Computed values

According to DFT-r2SCAN, ordered Al₀.₅Ga₀.₅Te (P4/nmm) ((001) in-plane biaxial strain of -0.5%) has an E(ε) − E(0) of 0.352 meV per atom and an average in-plane stress (tensile positive) of -0.633 GPa.
At the SCAN+rVV10 level, a sheet of Ge2S3Te (-1.6% biaxial strain in its plane) shows a calculated band-gap energy of 0.0 eV.
According to MACE-MPA-0 (machine-learned potential), Nb₂CrMo (P4/mmm) has a G_Hill of 73.30 GPa, a Hill-averaged Young's modulus of 199.8 GPa, a single-crystal elastic constant C11 of 341.9 GPa, a single-crystal elastic constant C12 of 244.7 GPa, a single-crystal elastic constant C13 of 143.6 GPa and a single-crystal elastic constant C33 of 436.6 GPa.
According to DFT-r2SCAN, Zn2In2As2SeS (Pm) (+3.38% shear strain between [100] and [010]) has a median energy of optical transitions of 4.686 eV, an E(ε) − E(0) of 1.634 meV per atom and a shear stress τ of 0.614 GPa.
According to DFT-r2SCAN, CoNiZnO₄ (Imma) (under 10 GPa) has a net spin moment of 0.1 Bohr magnetons per atom.
According to DFT-HSE06, ordered In₀.₅Al₀.₅P₀.₅Sb₀.₅ (Pmc2₁) has a calculated lowest direct bandgap of 1.061 eV.
According to HSE06+D3, C7H6Cl4N2O2 (Cc) (at 8 GPa) has a calculated band-gap energy of 3.7 eV.
According to DFT (LDA), NbCo₂Pt (Fm-3m) has a DOS near EF (about ±0.2 eV) of 1.453 states/eV per atom, an average vF of 2.131 10⁵ m/s, a spin polarization P close to the Fermi level of -12.66 % and a highest spin magnetic moment among all atomic sites of 0.077 Bohr magnetons.